CCSD(T)//ωB97X-D3(BJ) run on gas-phase dissociative ionization e⁻ + SiF3(StBu) → SiF3 + StBu⁺ (rearranged) + 2 e⁻ (remark: not checked against measurements) finished: thermochemical onset at 0 K = 10.55 eV
HSE06-D3//r2SCAN+rVV10 run on Ta(NtBu)(NEt2)3 adsorbed on fluorinated β-Ga2O3(010), with 2.9 terminal F and 8.7 bridging F per nm², 0.49 intact molecules per nm² (remark: not checked against measurements; the surface is metastable, as it has a lower form) finished: ΔE_ads (negative means binding) = -2.93 eV
r2SCAN with a full core hole run on amorphous In-Ga mixed oxide with a molar In-to-Ga ratio of 1:5, O atom (neighbours Ga at 1.85 Å (which has 4 O), Ga at 1.89 Å (4 O), Ga at 1.89 Å (4 O)), defect-free, melt-quenched sample 4, broadened by 1 eV, energy scale aligned to the experimental peak of ZnO (remark: such values missed their lab check; a learned potential made the glass) finished: oxygen K-edge photoabsorption onset (defined by σ reaching 0.25 Mb) = 533.06 eV, E_centroid (O K-edge XAS, 528–548 eV) = 538.89 eV, position of the 1st of 3 absorption peaks at the O K edge = 534.6 eV, energy of the 2nd of 3 peaks in the O K-edge XANES = 540.2 eV, O K-edge XANES peak position (peak 3 of 3) = 546.0 eV
DFT (r2SCAN) run on O_i near the a-HfO2/a-InGa3Zn2O8 interface, interface 2, depth 0.0 Å (a-HfO2), coordinated by 2 O at charge +2 and by 2 Hf, 1 In, 1 Zn at charge -2 (remark: one site in one model; includes a wider rearrangement of the stack; the defect moves or rebonds away from this site; not converged with the cell's size; its depth differs with its charge; the same calculation in HSE06 missed its lab check) finished: effective U for charge state 0 = 0.91 eV
hybrid DFT (HSE06) run on alpha-Al2O3 (No. 167), Ru dopant on an Al site, charge -2, spin 1/2, about C1 symmetry, nucleus: O with 3 Al at 1.75 to 1.90 Å and 1 Ru at 2.30 Å, 2.3 Å from the atom with the most spin (remark: this charge is never the stable one) finished: a_iso(¹⁷O) = -96.8 MHz, anisotropic ¹⁷O hyperfine coupling constant b (A∥ = a + 2b) = -13.3 MHz, ¹⁷O quadrupolar coupling constant C_Q = 2.51 MHz, η = 0.54, N↑ − N↓ in the atom's Voronoi cell = 0.089 electrons, local s-channel spin population (PAW-sphere projection) = 0.011 electrons
RPBE on r2SCAN geometries run on Ti3SiC2 (No. 194), Pd diffusion by exchange with a vacancy, replacing silicon, with a silicon-site vacancy as its partner (remark: the same calculation in r2SCAN missed its lab check; diffusion in real samples may be far faster) finished: equilibrium-vacancy diffusion activation energy with μ_Si set to bulk Si = 2.69 eV
LAK with a full core hole on r2SCAN geometries run on amorphous In-Ga mixed oxide with a molar In-to-Ga ratio of 3:1, O atom (neighbours Ga at 1.93 Å (which has 4 O), In at 2.11 Å (5 O), In at 2.21 Å (6 O), In at 2.24 Å (6 O)), defect-free, melt-quenched sample 5, broadened by 1 eV, energy scale aligned to the experimental peak of ZnO (remark: not checked against measurements; a learned potential made the glass) finished: cross section at the 1st of 2 maxima in the O K-edge NEXAFS spectrum = 1.13 Mb, O K-edge XAS intensity at the top of peak 2 of 2 (as a cross section) = 0.88 Mb
hybrid DFT (HSE06) run on low quartz (SiO2), S-Sn pair (S_O–Sn_Si), charge +3, spin 1/2, about C1 symmetry, nucleus: S with 2 O at 1.55 Å, part of the defect and with the most spin (remark: the isotropic part lacks core polarization) finished: smallest-magnitude principal value of the ³³S hyperfine tensor = -33.2 MHz, intermediate-magnitude principal value of the ³³S hyperfine tensor = -42.3 MHz, ³³S HFC tensor principal component (largest in magnitude) = 211 MHz
ωB97X-D3(BJ) run on exchange reaction NbI5(g) + Al(CH3)2Cl(g) → NbClI4(g) + Al(CH3)2I(g) finished: reacting Nb-I bond length in reactant 1 = 2.60 Å, Mayer bond order of the reacting Nb-I bond in the first reactant = 1.27, Nb Hirshfeld charge (first reactant) = 0.46 e, length of the reacting Al–Cl bond in the second reactant = 2.11 Å, MBO(Al–Cl) for the reacting bond in the second reactant = 1.14, Hirshfeld atomic charge q(Al) in the second reactant = 0.58 e
DD-PBE0 on HSE06 geometries run on α-Ge, interstitial Zn, at the measured lattice, charge +1, spin 1/2, about Td symmetry, nucleus: Ge with 4 Ge at 2.44 to 2.45 Å, 10.11 Å from the atom with the most spin, mean of 12 alike (remark: probably depends on the cell's size; the isotropic part lacks core polarization) finished: isotropic component of the germanium-73 hyperfine tensor = -3.24 MHz, b(⁷³Ge) (hyperfine tensor with A∥ = a + 2b) = -0.12 MHz
TASK run on an O vacancy near the interface of amorphous SiO2 on β-Ga2O3(-201), 3.7 Å into the β-Ga2O3 from interface 1, at a site bonded to 3 Ga (remark: one site in one model; a metastable level in HSE06; a nearby site is lower; a lower state of another sort isn't counted; not converged with the cell's size; the same calculation in HSE06 missed its lab check) finished: ε(+2/+1) above the β-Ga2O3 valence band maximum = 2.36 eV
r2SCAN+rVV10 run on ZnEt2 adsorbed on fluorinated anatase TiO2(001), with 4.7 terminal F per nm², coverage 0.78 per nm², intact (remark: the real surface's reconstruction is left out) finished: shortest adsorbate–surface C–Ti distance = 2.30 Å, shortest adsorbate–surface Zn–O distance = 2.06 Å, largest change in zinc-carbon bond length on adsorption = 0.154 Å, largest change in carbon-hydrogen bond length on adsorption = 0.012 Å, largest adsorption-induced change in C-C bond length = -0.011 Å
HISS run on S on Si's site with added H near the interface of pseudomorphic Si0.75Ge0.25 on Si(001), 3.4 Å on the silicon side of interface no. 1 (remark: one site in one model; not checked against measurements) finished: passivation reaction energy E_r (products minus reactants) using H2 molecules as the reference, with the Fermi level halfway between the Si0.75Ge0.25 band edges = -0.37 eV
optB86b-vdW on r2SCAN geometries run on Ta (P42/mnm), dissolved Fe (remark: the same calculation in r2SCAN missed its lab check) finished: equilibrium E_a for interstitial diffusion, from the ground-state site = 2.69 eV
LAK on r2SCAN geometries run on amorphous InGaZnO4 of low density (5.53 g/cm³), Ga atom (neighbours O at 1.81, 1.84, 1.87 and 1.90 Å; nearest metal Zn at 3.18 Å; 4.14 Å from the defect) at an O vacancy holding one H (charge 0; as H on metal; the missing O was bonded to 4 In; nearest metals In at 2.2 Å, In at 2.3 Å, In at 2.6 Å, In at 2.7 Å and Ga at 3.6 Å) (remark: not checked against measurements; a learned potential made the glass; the isotropic part lacks core polarization; this form is never the stable one in HSE06) finished: Ga-69 isotropic HFCC = 78.4 MHz, ⁶⁹Ga principal hyperfine coupling (smallest in magnitude) = 74.5 MHz, intermediate-magnitude principal value of the ⁶⁹Ga hyperfine tensor = 74.6 MHz, principal ⁶⁹Ga HFCC (largest in magnitude) = 86.1 MHz
rev-vdW-DF2 run on H/TaSi2(10-12) (adatom, Si-terminated surface, preadsorbed CH3O at 7.9 nm⁻²), periodic surface cell of 1.53 square nanometres (remark: this method missed its lab check on clean surfaces; the surface itself rearranges; the layer rearranges into a lower form than its reference; the layer has a lower arrangement that the search missed; the search may have missed a lower arrangement of the layer; may include a further rebuilding of the surface) finished: energy of formation from H2(g) = -0.35 eV, E_ads − E_ads(clean surface), positive if weaker = 0.01 eV
LDA + Kubo-Greenwood on PBEsol geometries run on Ir (No. 225), randomly distributed S_Ir substitutional defects, 5.8 defects per 100 lattice sites, static lattice, directionally averaged (remark: not fully relaxed) finished: residual electrical resistivity = 28.0 μΩ cm, ratio of residual resistivity ρ_0 to defect content = 4.9 μΩ cm per % of sites
hybrid DFT (HSE06) run on sinoite (Si2N2O), N-N pair (N_O–N_O), charge +1, spin 1/2, about Cs symmetry, nucleus: Si with 4 N at 1.69 to 1.84 Å, 1.84 Å from the atom with the most spin, mean of 2 alike (remark: the isotropic part lacks core polarization) finished: smallest-magnitude principal value of the ²⁹Si hyperfine tensor = 14.9 MHz, ²⁹Si hyperfine parameter A_2 (principal values ordered by magnitude) = 15.4 MHz, largest-magnitude principal value of the ²⁹Si hyperfine tensor = 16.8 MHz
r2SCAN+rVV10//rev-vdW-DF2 run on CH2CH2N(CH2)CH2* → CH2CH2NCH2* + CH2* on Al-terminated Ni2Al3(10-11) (remark: the same calculation in rev-vdW-DF2 missed its lab check) finished: reaction barrier measured from the adsorbed reactant = 1.70 eV
r2SCAN on r2SCAN+rVV10 geometries run on borosilicate glass with four B to 15 Si (modelled as Si30B8O72), one H2O molecule, at one cell's bottleneck, in a ring of 8 Si, 2 B and 10 O atoms, centred 2.24 Å from the nearest atom of the undisturbed glass, closest contact H to O 2.07 Å (remark: not checked against measurements; the glass is a bond-switching model) finished: permeation barrier (highest point on the lowest-barrier path through the glass, relative to the free gas) = 0.00 eV, E_a for diffusion (highest transition state on the easiest route through the glass vs. the most stable site) = 0.39 eV
r2SCAN on HSE06 geometries run on monoclinic ZrO2, C-Si pair (C_O–Si_Zr), charge +3, spin 1/2, on the O site with 3 Zr at a mean 2.09 Å, about C1 symmetry, nucleus: O with 1 C at 1.33 Å and 2 Zr at 2.13 to 2.35 Å, 1.33 Å from the atom with the most spin (remark: in a test radical the isotropic part was over 25% off the all-electron value) finished: a_iso(¹⁷O) = -25.7 MHz, anisotropic ¹⁷O hyperfine coupling constant b (A∥ = a + 2b) = -20.0 MHz
DFT (PBEsol) run on NiAl (No. 221), kink in the [1-11]-directed step bounding the (110) terrace, unreconstructed vicinal (10 7 -2), kink separation 11.6 Å, terrace width 8.5 Å, kink Al excess of −0.5 atoms relative to crystal and terraces, Al atom of coordination 13 (neighbours within 2.98 Å) finished: outward relaxation perpendicular to the vicinal surface relative to the bulk-terminated position = -0.03 Å, mean bond strain with respect to the bulk crystal = -0.4 %
hybrid DFT (HSE06) run on zinc-blende CdTe (No. 216), Se dopant on a Te site, using elemental reference phases for the atomic chemical potentials (remark: not checked against measurements) finished: formation energy with the Fermi level at midgap = -0.32 eV, defect charge state q (E_F at midgap) = 0.00 e, charge-state 0 formation energy (E_F at the VB maximum) = -0.32 eV
RPBE on r2SCAN geometries run on TiAl3 (No. 139), Sc diffusion by exchange with a vacancy, replacing aluminum, with an aluminum-site vacancy as its partner (remark: not checked against measurements; an upper bound; activation energies built on it missed their lab check) finished: migration barrier within the (001) plane = 1.69 eV, upper bound on the barrier to 3D long-range migration, E_m = 2.23 eV, peak energy of the highest impurity–vacancy exchange step, measured from the most strongly bound impurity–vacancy pair = 0.85 eV
DFT (r2SCAN) run on amorphous In-Zn oxide (In:Zn = 2:1), In atom (bonded to 5 O at 2.08 to 2.19 Å), defect-free, quenched sample 5 (remark: such values missed their lab check, which had only other elements; a learned potential made the glass; the sign means little, as η is near 1) finished: ¹¹⁵In NMR quadrupolar coupling parameter C_Q = -154 MHz, quadrupole asymmetry parameter η = 0.92
RPBE-D3//r2SCAN+rVV10 run on SiH2Cl2/F-covered GaN(0001), 3 F per 4 top Ga, coverage 0.95 per nm², reacted: split into SiH2Cl (on F and Ga) and Cl (on Ga), 1 Si-Cl bond opened (remark: not checked against measurements; the slab has an unscreened polarization field; other products may be lower) finished: reactive adsorption energy E_ads vs. gas-phase adsorbate (more negative = stronger binding) = -1.30 eV
DFT (r2SCAN) run on amorphous Ga-Zn mixed oxide with a molar Ga-to-Zn ratio of 5:1, Ga atom (bonded to 4 O; 2.86 Å from the defect) at interstitial H (charge +1; as a hydroxyl; nearest metals Ga at 2.4 Å, Zn at 2.5 Å, Zn at 2.5 Å, Ga at 2.6 Å and Ga at 2.8 Å) (remark: such values missed their lab check; a learned potential made the glass) finished: C_Q (e²qQ/h) of ⁷¹Ga = 12.1 MHz, quadrupole asymmetry parameter η = 0.33
ωB97M-V/C-PCM//B3LYP-D4 run on aqueous-phase water attack that cleaves the Si-O bond of a low-k carbon-doped oxide model (the Si(CH3)(OH)2-OSiH3 cluster), associative pathway in pure water, 2 extra explicit H2O (remark: this method missed its lab check; the change with temperature is unreliable) finished: per-bond log10 TST rate (rate in s⁻¹) in water alone at T = 80 °C = -7.2, per-bond log10 TST rate (rate in s⁻¹) in water alone at T = 160 °C = -5.4
PBEsol on HSE06 geometries run on diamond cubic Si (Fd-3m), Au on Si's site next to Te on Si's site, charge +1, spin 1, about C3v symmetry, nucleus: Au with 3 Si at 2.40 Å and 1 Te at 2.74 Å, part of the defect and with the most spin (remark: the ground state is unsure) finished: N↑ − N↓ in the atom's Voronoi cell = 0.297 electrons
transition-state theory with Eckart tunneling on PW6B95-D3(BJ)//ωB97X-D3(BJ) run on gas-phase reaction MoH2Cp2 + HOSiH2OSiH2OH → MoH(OSiH2OSiH2OH)Cp2 + H2, path: direct proton transfer from the second OH; second reactant: a molecular model of a pair of neighbouring silanols; surface modeled: silica (remark: not checked against measurements) finished: log10 rate constant (cm3 molecule-1 s-1, 100 °C, high-P limit) = -36.7, log10 rate constant (cm3 molecule-1 s-1, 200 °C, high-P limit) = -32.4, log10 rate constant (cm3 molecule-1 s-1, 300 °C, high-P limit) = -29.6, log10 rate constant (cm3 molecule-1 s-1, 400 °C, high-P limit) = -27.5
ωB97M-V//ωB97X-D3(BJ) run on protolytic elimination of HBr from Ta(CH3O)2Br3 + CH3OH to form Ta(CH3O)3Br2 in the gas phase (remark: this method missed its lab check on transition metals' reaction enthalpies) finished: H(products) − H(reactants) at 298 K = -14.5 kJ mol⁻¹, reaction free energy ΔG at 100 °C and 1 bar = -9.7 kJ mol⁻¹, reaction free energy ΔG at 200 °C and 1 bar = -8.3 kJ mol⁻¹, reaction free energy ΔG at 300 °C and 1 bar = -7.1 kJ mol⁻¹, reaction free energy ΔG at 400 °C and 1 bar = -5.9 kJ mol⁻¹
DFT (PBEsol) run on Pt (No. 225), C_i at the 1/2⟨110⟩ 60° dislocation, slip vector 1/2⟨110⟩ on (111), line sense along ⟨110⟩, one defect per 8.3 Å of dislocation length finished: distance between C and its closest neighboring atom in the bulk = 1.90 Å, Lowdin charge of C, bulk = -0.58 e